Computed values

formula; symmetry; functional; near-Fermi-level density of states (DOS, window half-width ≈ 0.2 eV) [states/eV per atom]
ordered Hf0.5Zr0.5Al2; F-43m; vdW-DF2; 0.369